Simulation summary

[PBEsol] ordered Mo0.25W0.75O3 in P4, tetragonal (remark: doubtful: the cell and its end members may not have kept one structure): mixing enthalpy with respect to P4/ncc WO3 and P4/ncc MoO3 = 2.745 meV/atom